Relaxed structures from a DFT study of these cases:
- an O vacancy with added H near the interface of monoclinic HfO2(001) on amorphous SiO2
- an O vacancy near the interface of monoclinic HfO2(001) on amorphous SiO2

They can include metastable forms and reference structures, such as a clean host or a free molecule. Learned potentials proposed many of the starting structures, and made any amorphous part.

A periodic cell (HHf50O177Si39, charge +3), relaxed in r2SCAN:
267
Lattice="11.4649 0 0 0.1224 11.5557 0 0 0 26.6217" pbc="T T T"
O 0.488 4.165 0.041
O 2.973 8.737 0.031
O 10.495 1.873 0.088
O 5.758 7.115 0.118
O 3.447 11.401 0.136
O 7.953 9.04 0.173
O 6.092 4.301 0.312
O 1.393 6.789 0.333
O 2.759 2.376 0.494
O 0.627 9.326 0.505
O 9.633 5.303 0.583
O 7.43 0.288 0.724
Hf 5.626 11.508 0.825
Hf 3.632 6.862 0.856
Hf 10.029 9.066 0.986
Hf 0.769 2.269 1.216
Hf 7.752 4.514 1.237
Hf 9.128 0.816 1.421
Hf 4.706 3.274 1.421
Hf 2.409 10.154 1.549
Hf 0.141 5.616 1.609
O 3.664 5.064 1.748
Hf 6.91 8.025 1.669
O 1.188 0.353 1.784
O 8.29 2.708 1.81
O 5.825 9.674 1.838
O 10.656 7.398 2.025
O 5.463 1.51 2.396
O 10.13 10.691 2.421
O 0.915 3.798 2.535
O 7.737 6.183 2.455
O 3.248 8.36 2.497
O 10.809 1.77 2.746
O 8.583 8.662 2.716
O 3.919 10.991 2.749
O 6.29 4.035 2.821
O 1.609 6.262 2.924
O 3.519 2.9 3.208
O 10.334 5.134 3.244
O 5.691 7.46 3.221
O 8.156 0.574 3.324
O 1.269 9.774 3.284
Hf 0.211 0.029 3.675
Hf 7.158 2.314 3.703
Hf 9.514 6.969 3.735
Hf 4.816 9.335 3.715
Hf 2.594 4.655 3.751
Hf 3.972 1.096 4.041
Hf 1.756 7.953 4.133
Hf 8.673 10.311 4.121
Hf 10.867 3.368 4.168
Hf 6.303 5.684 4.166
O 1.95 0.796 4.411
O 6.648 9.941 4.439
O 8.868 3.059 4.511
O 4.326 5.352 4.515
O 11.229 7.551 4.605
O 5.873 1.312 5.038
O 1.311 3.648 5.111
O 8.216 5.933 5.112
O 3.645 8.249 5.125
O 10.556 10.556 5.069
O 4.373 10.719 5.332
O 11.161 1.473 5.352
O 6.609 3.788 5.382
O 8.961 8.389 5.38
O 2.081 6.085 5.465
O 3.603 2.07 5.899
O 1.367 8.977 5.935
O 8.272 11.281 5.931
O 10.506 4.403 5.979
O 5.957 6.68 5.976
Hf 1.602 1.727 6.3
Hf 6.271 10.939 6.291
Hf 8.493 4.057 6.359
Hf 3.943 6.354 6.391
Hf 10.859 8.617 6.378
Hf 9.907 0.402 6.731
Hf 5.344 2.738 6.72
Hf 3.114 9.648 6.744
Hf 0.781 5.066 6.819
Hf 7.717 7.346 6.795
O 8.981 2.226 7.128
O 6.735 9.124 7.117
O 2.157 11.442 7.058
O 4.414 4.538 7.16
O 11.371 6.877 7.307
O 6.224 1.024 7.658
O 1.662 3.342 7.712
O 10.901 10.265 7.685
O 8.588 5.647 7.788
O 4.013 7.957 7.764
O 4.793 10.508 7.933
O 0.109 1.267 7.969
O 7.025 3.612 7.992
O 9.364 8.186 8.041
O 2.471 5.895 8.076
O 8.845 0.068 8.538
O 4.291 2.404 8.536
O 2.008 9.278 8.531
O 11.174 4.698 8.663
O 6.651 7.011 8.663
Hf 7.929 1.852 8.902
Hf 5.687 8.798 8.944
Hf 1.094 11.09 8.901
Hf 3.351 4.183 8.962
Hf 10.267 6.528 9.118
Hf 4.729 0.575 9.284
Hf 0.17 2.862 9.368
Hf 7.117 5.193 9.431
Hf 9.416 9.803 9.403
Hf 2.488 7.537 9.463
O 2.733 0.208 9.68
O 7.412 9.533 9.739
O 9.651 2.424 9.869
O 5.092 4.869 9.874
O 0.555 7.042 10.058
O 6.609 0.829 10.267
O 2.075 3.094 10.28
O 11.312 10.101 10.275
O 8.984 5.398 10.445
O 4.442 7.698 10.407
O 7.351 3.289 10.527
O 5.154 10.211 10.53
O 0.486 0.965 10.597
O 2.806 5.575 10.694
O 9.7 7.963 10.709
O 4.337 1.58 11.093
O 2.173 8.728 11.158
O 9.002 10.951 11.177
O 11.301 3.762 11.279
Hf 2.359 1.126 11.528
O 6.718 6.101 11.47
Hf 9.244 3.607 11.593
Hf 4.727 5.918 11.625
Hf 7.089 10.466 11.611
Hf 6.15 2.207 11.785
Hf 0.188 8.307 11.813
Hf 3.914 9.419 11.927
Hf 10.777 11.546 11.902
Hf 1.649 4.406 11.954
Hf 8.403 7.022 12.298
O 7.534 8.751 12.374
O 2.998 11.054 12.369
O 4.974 3.857 12.518
O 9.642 1.658 12.85
O 11.033 9.854 12.81
O 7.211 0.69 12.913
O 2.554 2.796 12.887
O 7.608 3.103 13.036
O 9.463 4.855 13.118
O 10.439 7.083 13.074
O 4.193 7.713 13.102
O 5.49 10.507 13.116
O 0.661 0.594 13.299
O 3.23 5.47 13.256
O 1.483 7.525 13.333
O 0.631 5.004 13.48
O 4.826 1.598 13.628
Si 4.013 3.046 13.569
Si 8.239 1.748 13.675
Si 2.887 6.966 13.741
Si 10.683 5.637 13.831
O 7.906 6.759 14.25
Si 5.084 0.058 14.259
O 1.754 9.825 14.442
Si 0.845 11.218 14.608
O 3.83 3.506 15.073
O 3.943 11.1 15.079
O 8.162 1.785 15.306
O 10.879 10.751 15.275
O 6.138 0.313 15.45
O 10.645 5.525 15.442
O 2.905 7.39 15.497
O 9.254 8.556 15.558
Si 8.164 7.349 15.701
Si 1.857 8.829 15.701
O 1.523 0.425 15.835
O 0.375 8.432 16.129
Si 10.501 9.403 16.105
Si 6.858 1.49 16.273
O 6.793 7.859 16.405
Si 2.989 11.235 16.356
O 5.975 2.891 16.488
Si 4.548 3.708 16.489
O 4.58 5.359 16.651
O 2.634 9.695 16.838
O 8.662 6.259 16.855
Si 10.142 5.616 16.954
Si 3.658 6.655 16.969
O 3.604 0.511 17.519
O 3.565 3.172 17.639
O 4.566 7.792 17.65
O 10.125 9.825 17.6
O 7.16 0.856 17.736
O 10.148 4.222 17.832
O 2.345 6.289 17.798
O 11.127 6.59 17.799
Si 6.121 8.295 17.783
O 6.392 9.861 17.971
Si 3.172 1.802 18.405
O 1.594 1.698 18.666
Si 0.979 6.341 18.696
Si 7.061 11.131 18.743
H 7.129 4.832 18.791
O 6.705 7.539 19.148
Si 10.074 10.432 19.076
O 10.914 0.167 19.153
Si 10.785 4.064 19.337
O 0.703 4.911 19.425
O 8.51 10.77 19.385
Si 0.452 1.278 19.734
O 6.953 4.949 19.738
O 1.149 7.521 19.747
O 4.026 1.796 19.759
O 11.001 2.594 19.909
O 5.987 11.435 19.905
O 10.675 9.334 20.105
O 9.64 4.662 20.348
Si 6.637 6.588 20.41
O 1.823 9.916 20.486
Si 0.655 8.784 20.6
Si 4.802 0.767 20.728
Si 8.218 4.708 21.003
O 1.169 0.817 21.12
O 5.33 6.71 21.321
O 7.863 6.245 21.445
O 3.786 11.443 21.497
Si 2.196 11.082 21.564
O 5.731 1.677 21.68
O 7.757 3.474 21.918
O 5.359 4.268 22.091
O 0.509 8.358 22.151
Si 6.255 2.974 22.438
Si 5.035 5.755 22.638
O 3.497 5.827 23.043
O 1.728 10.515 23.027
Si 0.739 9.269 23.461
O 6.142 2.589 24.005
O 5.9 6.031 23.984
O 10.792 9.794 24.016
O 10.158 0.714 24.311
O 11.263 3.014 24.397
O 1.565 4.915 24.38
Si 3.13 5.212 24.511
O 8.289 10.45 24.486
O 3.594 1.435 24.606
O 1.338 8.326 24.628
O 6.786 8.316 24.599
O 4.038 3.904 24.846
O 10.455 5.456 24.761
Si 9.823 10.791 24.811
Si 4.819 2.489 24.94
Si 0.213 4.428 25.064
Si 11.106 1.639 25.192
Si 6.496 6.87 25.23
Si 7.218 9.66 25.409
O 7.904 6.118 25.643
O 3.531 6.26 25.636
O 1.142 1.096 25.65
Si 9.534 6.231 25.846
O 5.918 10.511 25.752
Si 2.767 1.146 25.978
O 10.083 7.708 26.057
Si 1.466 8.249 26.221
O 5.214 1.945 26.433
O 9.99 10.812 26.432

A periodic cell (HHf50O177Si39, charge +3), relaxed in r2SCAN:
267
Lattice="11.4649 0 0 0.1224 11.5557 0 0 0 26.6217" pbc="T T T"
O 7.857 8.799 0.011
O 10.472 1.813 0.123
O 0.429 4.108 0.099
O 2.878 8.678 0.079
O 3.43 11.376 0.096
O 9.319 5.379 0.182
O 1.196 6.754 0.224
O 6.152 4.223 0.323
O 2.771 2.357 0.509
O 0.567 9.308 0.534
O 7.436 0.215 0.636
O 5.452 7.032 0.678
Hf 5.649 11.428 0.715
Hf 3.554 6.805 0.921
Hf 9.963 9.017 0.933
Hf 0.759 2.237 1.24
Hf 7.768 4.493 1.258
Hf 9.097 0.785 1.415
Hf 4.726 3.226 1.41
Hf 0.147 5.614 1.597
Hf 2.394 10.115 1.558
Hf 6.795 7.991 1.656
O 1.18 0.324 1.783
O 8.28 2.67 1.823
O 3.596 4.938 1.764
O 10.55 7.311 1.929
O 5.821 9.722 1.873
O 5.446 1.448 2.36
O 10.116 10.682 2.388
O 7.711 6.168 2.47
O 0.902 3.773 2.566
O 3.256 8.336 2.566
O 10.795 1.75 2.749
O 8.586 8.673 2.683
O 6.254 4.009 2.85
O 3.845 10.965 2.786
O 1.609 6.264 2.86
O 10.243 5.083 3.136
O 3.531 2.862 3.244
O 8.122 0.552 3.299
O 1.247 9.746 3.297
O 5.841 7.565 3.468
Hf 0.19 0.003 3.66
Hf 7.124 2.29 3.699
Hf 2.598 4.614 3.718
Hf 9.446 6.961 3.682
Hf 4.811 9.339 3.754
Hf 3.949 1.055 4.039
Hf 8.643 10.292 4.091
Hf 10.835 3.357 4.151
Hf 6.283 5.684 4.175
Hf 1.748 7.938 4.15
O 1.916 0.792 4.421
O 8.835 3.039 4.516
O 4.291 5.388 4.504
O 11.188 7.569 4.535
O 6.627 10.023 4.455
O 5.839 1.307 5.043
O 1.288 3.63 5.125
O 8.194 5.928 5.111
O 10.529 10.542 5.05
O 3.626 8.243 5.181
O 11.126 1.472 5.34
O 6.58 3.775 5.409
O 2.037 6.076 5.45
O 8.907 8.384 5.352
O 4.342 10.709 5.371
O 3.576 2.034 5.937
O 10.477 4.414 5.946
O 8.259 11.29 5.931
O 1.343 8.94 5.978
O 5.93 6.59 6.063
Hf 1.571 1.734 6.291
Hf 8.459 4.064 6.347
Hf 10.813 8.623 6.33
Hf 6.257 10.96 6.298
Hf 3.907 6.356 6.399
Hf 9.88 0.424 6.702
Hf 5.306 2.74 6.729
Hf 0.751 5.058 6.801
Hf 7.671 7.354 6.781
Hf 3.096 9.64 6.776
O 8.96 2.254 7.145
O 6.67 9.117 7.109
O 2.1 11.42 7.053
O 4.339 4.525 7.167
O 11.286 6.853 7.239
O 6.2 1.045 7.67
O 1.643 3.351 7.745
O 10.864 10.28 7.657
O 8.545 5.662 7.779
O 3.981 7.943 7.809
O 0.08 1.303 7.956
O 6.994 3.634 8.018
O 9.32 8.21 8.008
O 4.757 10.524 7.958
O 2.417 5.915 8.1
O 8.814 0.108 8.513
O 4.297 2.432 8.595
O 11.133 4.702 8.661
O 6.639 7.04 8.716
O 2.038 9.307 8.657
Hf 7.899 1.887 8.909
Hf 1.076 11.127 8.876
Hf 3.314 4.185 8.982
Hf 10.2 6.521 9.046
Hf 5.63 8.806 8.952
Hf 4.69 0.583 9.31
Hf 9.342 9.854 9.325
Hf 0.158 2.878 9.389
Hf 7.076 5.209 9.439
Hf 2.427 7.503 9.513
O 2.693 0.291 9.663
O 7.357 9.588 9.697
O 9.63 2.444 9.913
O 5.057 4.912 9.902
O 0.458 7.13 9.961
O 11.251 10.107 10.225
O 6.574 0.857 10.267
O 2.063 3.092 10.336
O 8.947 5.414 10.421
O 0.459 0.972 10.541
O 4.373 7.716 10.491
O 7.331 3.313 10.562
O 5.092 10.184 10.552
O 2.753 5.57 10.716
O 9.601 7.987 10.686
O 8.937 11.014 11.097
O 4.325 1.536 11.178
O 11.3 3.768 11.335
O 2.061 8.476 11.433
Hf 2.321 1.139 11.563
Hf 9.232 3.667 11.613
O 6.699 6.131 11.556
Hf 11.463 8.468 11.636
Hf 7.03 10.497 11.574
Hf 4.693 5.941 11.663
Hf 10.56 0.105 11.821
Hf 6.134 2.225 11.804
Hf 1.67 4.412 12.028
Hf 3.884 9.34 12.001
Hf 8.395 7.08 12.294
O 7.484 8.785 12.345
O 2.909 10.979 12.259
O 4.976 3.837 12.528
O 10.866 9.98 12.73
O 9.627 1.708 12.839
O 7.192 0.706 12.893
O 2.586 2.823 13.007
O 9.456 5.064 13.047
O 7.621 3.128 13.088
O 10.587 7.262 13.092
O 5.431 10.514 13.078
O 0.678 0.758 13.164
O 3.263 5.517 13.273
O 4.284 7.726 13.271
O 0.648 5.214 13.441
Si 8.228 1.738 13.67
Si 4.066 3.069 13.659
O 4.807 1.573 13.77
Si 10.683 5.787 13.832
O 1.459 9.928 14.207
Si 3.371 6.799 14.274
O 8.188 7.021 14.331
Si 5.171 11.543 14.293
Si 0.759 11.395 14.483
O 1.93 7.437 14.672
O 4.139 3.71 15.116
O 3.914 10.952 15.082
O 10.708 11.175 15.089
O 8.185 1.632 15.293
O 6.182 0.059 15.44
O 10.582 5.522 15.431
Si 1.406 8.794 15.354
O 8.808 9.274 15.644
O 4.073 6.576 15.72
Si 8.296 7.722 15.743
O 1.515 0.37 15.766
O 11.34 8.703 15.844
Si 10.252 9.908 15.998
Si 6.936 1.213 16.265
Si 2.848 10.956 16.278
O 6.835 7.703 16.489
O 2.37 9.404 16.534
O 5.978 2.478 16.585
Si 4.632 3.368 16.62
O 9.158 6.984 16.937
Si 10.397 5.947 16.968
O 3.367 2.627 17.286
Si 4.117 6.168 17.279
O 4.922 4.768 17.384
O 0.261 6.678 17.533
O 10.237 10.41 17.528
O 3.343 0.006 17.636
O 7.356 0.594 17.716
Si 6.198 8.217 17.828
O 6.286 9.788 17.929
O 10.145 4.716 18.049
O 2.711 6.017 18.027
O 4.918 7.328 18.146
Si 2.99 1.443 18.308
O 1.423 1.463 18.679
Si 1.312 6.405 18.722
Si 7.043 10.985 18.745
Si 10.067 10.496 19.11
O 8.421 10.346 19.409
Si 10.806 4.37 19.51
O 7.052 7.894 19.457
O 10.586 0.324 19.63
O 3.969 1.638 19.573
O 0.733 5.18 19.626
O 1.474 7.7 19.653
H 7.714 8.614 19.666
Si 0.324 1.395 19.868
O 11.035 2.827 19.872
O 7.227 5.28 19.921
O 10.793 9.259 19.861
O 5.963 11.311 19.886
O 1.797 10.162 20.443
Si 6.683 6.659 20.548
Si 0.792 8.885 20.494
Si 4.794 0.753 20.635
O 9.752 4.88 20.694
Si 8.246 4.861 21.147
O 1.144 1.021 21.233
O 5.219 6.689 21.165
O 5.837 1.711 21.404
O 3.661 0.006 21.542
Si 2.171 11.257 21.602
O 5.146 4.141 21.892
O 7.787 6.535 21.875
O 7.686 3.645 22.016
O 0.585 8.46 22.043
Si 6.186 2.97 22.315
Si 4.872 5.638 22.423
O 1.71 10.608 23.026
O 3.438 5.784 23.058
Si 0.735 9.332 23.407
O 5.982 5.94 23.568
Si 7.29 6.839 23.649
O 6.082 2.444 23.833
O 10.737 9.809 23.875
O 6.951 8.322 24.082
O 10.134 0.698 24.314
O 8.481 6.174 24.427
O 11.115 3.033 24.457
O 1.798 4.431 24.462
O 8.258 10.437 24.453
O 3.541 1.498 24.594
Si 3.23 5.133 24.567
O 1.312 8.421 24.602
O 10.942 5.63 24.717
O 4.309 3.958 24.849
Si 9.794 10.763 24.77
Si 4.855 2.447 24.898
Si 0.348 4.347 25.097
Si 11.056 1.629 25.216
Si 7.206 9.492 25.256
Si 9.706 6.305 25.511
O 1.119 1.138 25.654
O 3.429 6.238 25.659
O 5.888 10.28 25.681
O 10.111 7.794 25.906
Si 2.752 1.149 25.977
Si 1.375 8.237 26.202
O 5.254 1.876 26.372
O 9.951 10.742 26.385

A periodic cell (HHf50O177Si39, charge +3), relaxed in r2SCAN:
267
Lattice="11.4649 0 0 0.1224 11.5557 0 0 0 26.6217" pbc="T T T"
O 0.499 4.164 0.028
O 10.487 1.866 0.07
O 3.44 11.399 0.133
O 5.721 7.126 0.158
O 7.941 9.048 0.174
O 6.058 4.308 0.296
O 1.359 6.801 0.301
O 2.758 2.376 0.481
O 0.614 9.336 0.485
O 9.659 5.294 0.605
O 7.431 0.298 0.695
Hf 3.573 6.862 0.849
Hf 5.627 11.523 0.794
Hf 10.011 9.084 0.969
Hf 0.76 2.284 1.201
Hf 7.725 4.547 1.21
Hf 9.114 0.846 1.405
Hf 4.683 3.278 1.395
Hf 2.394 10.159 1.531
Hf 0.132 5.63 1.602
O 3.638 5.064 1.748
Hf 6.886 8.056 1.679
O 1.175 0.365 1.773
O 8.269 2.736 1.785
O 5.805 9.708 1.838
O 10.634 7.411 2.005
O 5.446 1.527 2.375
O 7.721 6.207 2.438
O 10.113 10.72 2.396
O 0.904 3.816 2.529
O 3.239 8.384 2.486
O 10.796 1.796 2.731
O 8.568 8.693 2.71
O 6.271 4.064 2.805
O 3.882 11.013 2.759
O 1.61 6.298 2.909
O 3.507 2.919 3.208
O 8.141 0.608 3.308
O 10.344 5.171 3.265
O 5.694 7.502 3.251
O 1.261 9.797 3.289
Hf 0.198 0.052 3.659
Hf 7.133 2.343 3.685
Hf 2.581 4.675 3.74
Hf 9.496 7 3.719
Hf 4.794 9.369 3.716
Hf 3.947 1.116 4.035
Hf 1.738 7.978 4.137
Hf 8.649 10.344 4.106
Hf 10.848 3.389 4.161
Hf 6.281 5.707 4.156
O 1.925 0.835 4.409
O 6.622 9.996 4.429
O 8.843 3.096 4.491
O 4.3 5.386 4.51
O 11.205 7.628 4.569
O 5.848 1.345 5.026
O 10.533 10.587 5.049
O 1.296 3.672 5.115
O 8.19 5.965 5.09
O 3.624 8.282 5.131
O 11.136 1.503 5.34
O 4.343 10.749 5.339
O 6.581 3.816 5.376
O 8.924 8.423 5.361
O 2.05 6.109 5.46
O 3.582 2.084 5.916
O 8.252 11.311 5.926
O 10.487 4.392 5.992
O 5.927 6.695 5.979
O 1.353 8.967 5.988
Hf 1.574 1.767 6.299
Hf 8.466 4.093 6.342
Hf 6.246 10.989 6.288
Hf 3.912 6.395 6.387
Hf 10.821 8.655 6.359
Hf 9.882 0.453 6.711
Hf 5.319 2.775 6.719
Hf 0.758 5.089 6.816
Hf 7.674 7.393 6.772
Hf 3.098 9.689 6.757
O 2.097 11.462 7.042
O 8.937 2.265 7.121
O 6.677 9.159 7.097
O 4.377 4.577 7.157
O 11.258 6.858 7.211
O 6.201 1.071 7.653
O 1.655 3.371 7.736
O 8.544 5.696 7.745
O 10.872 10.315 7.661
O 3.986 7.987 7.775
O 4.759 10.566 7.931
O 0.074 1.336 7.963
O 6.999 3.657 7.996
O 9.32 8.242 8.014
O 2.431 5.949 8.082
O 8.827 0.133 8.527
O 4.299 2.469 8.567
O 2.078 9.375 8.644
O 11.183 4.74 8.701
O 6.628 7.063 8.676
Hf 7.895 1.91 8.906
Hf 5.636 8.843 8.938
Hf 1.071 11.153 8.895
Hf 3.329 4.227 8.96
Hf 10.187 6.542 9.051
Hf 4.67 0.62 9.3
Hf 0.157 2.895 9.402
Hf 7.076 5.233 9.425
Hf 9.362 9.872 9.35
Hf 2.433 7.566 9.489
O 2.676 0.381 9.642
O 7.358 9.622 9.682
O 9.629 2.5 9.883
O 5.057 4.922 9.887
O 0.463 7.233 9.851
O 11.265 10.108 10.222
O 6.558 0.89 10.257
O 2.062 3.176 10.338
O 8.951 5.369 10.346
O 4.398 7.748 10.469
O 5.065 10.223 10.515
O 0.457 1 10.56
O 7.318 3.326 10.552
O 2.778 5.609 10.679
O 9.612 7.952 10.701
O 8.949 11.006 11.127
O 4.31 1.591 11.166
O 11.313 3.708 11.421
O 2.082 8.484 11.398
O 6.68 6.129 11.489
Hf 7.004 10.567 11.541
Hf 2.31 1.181 11.586
Hf 9.23 3.679 11.609
Hf 4.684 5.963 11.653
Hf 11.468 8.337 11.682
Hf 10.599 0.065 11.844
Hf 6.115 2.275 11.807
Hf 1.663 4.508 11.961
Hf 3.883 9.351 11.985
O 2.881 10.986 12.184
O 7.373 8.84 12.314
Hf 8.267 7.148 12.357
O 4.965 3.896 12.534
O 0.564 6.085 12.556
O 10.974 9.934 12.695
O 9.621 1.689 12.822
O 7.162 0.755 12.873
O 2.546 2.894 13.016
O 9.524 5.157 12.954
O 5.406 10.575 13.024
O 7.656 3.163 13.084
O 0.677 0.735 13.212
O 4.276 7.654 13.222
O 3.161 5.472 13.296
O 10.234 7.534 13.29
Si 10.749 6.017 13.568
O 4.777 1.633 13.74
Si 8.232 1.748 13.661
Si 4.033 3.138 13.664
Si 5.023 0.039 14.248
O 1.487 9.896 14.224
Si 3.372 6.764 14.278
O 7.791 6.93 14.28
Si 0.745 11.339 14.516
O 1.954 7.421 14.688
O 11.156 5.436 15.028
O 3.858 10.988 14.961
O 4.159 3.742 15.136
O 10.683 11.065 15.077
O 8.183 1.603 15.276
O 6.134 0.092 15.408
Si 1.458 8.778 15.39
O 8.859 9.032 15.544
O 4.094 6.504 15.699
Si 8.264 7.511 15.688
O 1.488 0.308 15.813
O 11.412 8.664 15.905
Si 10.226 9.775 15.976
Si 2.895 10.944 16.244
Si 6.936 1.189 16.268
O 9.327 6.546 16.467
O 2.466 9.385 16.53
O 6.039 2.514 16.577
Si 4.69 3.393 16.626
Si 10.687 5.705 16.573
O 7.024 7.515 16.727
O 3.443 2.655 17.32
Si 4.154 6.193 17.288
O 0.367 6.551 17.339
O 5.026 4.79 17.42
O 3.534 0.017 17.515
O 10.503 4.345 17.491
O 10.081 10.269 17.491
O 7.312 0.554 17.703
O 2.756 5.92 18.034
Si 6.338 8.104 18.033
O 6.392 9.699 18.002
O 4.882 7.393 18.091
Si 3.106 1.391 18.264
O 1.544 1.267 18.576
Si 1.298 6.291 18.632
Si 7.087 10.936 18.79
H 6.333 4.718 18.945
Si 10.832 4.102 19.081
Si 10.043 10.407 19.086
O 7.062 7.651 19.45
O 10.725 0.172 19.515
O 0.599 5.08 19.463
O 8.477 10.518 19.508
O 3.996 1.586 19.582
O 1.391 7.554 19.609
O 11.189 2.664 19.661
Si 0.439 1.23 19.751
O 6.794 5.002 19.764
O 10.755 9.141 19.807
O 9.435 4.411 19.883
O 6.015 11.345 19.922
O 1.767 9.998 20.41
Si 0.727 8.748 20.455
Si 6.787 6.575 20.571
Si 4.766 0.668 20.662
Si 8.16 4.497 20.788
O 1.204 0.899 21.156
O 8.025 5.984 21.456
O 5.512 6.789 21.509
Si 2.166 11.102 21.542
O 3.77 11.376 21.48
O 5.577 1.683 21.601
O 7.717 3.261 21.714
O 0.517 8.356 22.022
O 5.415 4.279 22.116
Si 6.226 2.909 22.365
Si 5.101 5.748 22.71
O 1.692 10.493 22.985
O 3.544 5.831 23.052
Si 0.703 9.236 23.37
O 6.131 2.511 23.937
O 10.745 9.759 23.914
O 5.916 5.95 24.096
O 10.169 0.69 24.28
O 11.252 3.007 24.39
O 1.561 4.905 24.35
Si 3.131 5.186 24.493
O 8.273 10.428 24.459
O 3.582 1.403 24.589
O 1.286 8.321 24.579
O 6.79 8.271 24.624
O 4.033 3.867 24.802
O 10.444 5.449 24.773
Si 9.818 10.762 24.758
Si 4.817 2.454 24.893
Si 0.212 4.422 25.05
Si 11.099 1.623 25.173
Si 6.487 6.845 25.299
Si 7.212 9.643 25.395
O 1.135 1.095 25.644
O 3.516 6.209 25.65
O 5.912 10.497 25.736
O 7.892 6.101 25.763
Si 9.54 6.226 25.871
Si 2.76 1.14 25.966
O 10.068 7.713 26.045
Si 1.434 8.261 26.176
O 5.213 1.941 26.399
O 9.992 10.789 26.378
O 2.944 8.735 26.618
